Simulation summary

K6Si2O7 (P2_1/c), +0.8% [010] uniaxial strain by PBEsol => conduction-band effective mass 0.47 m_0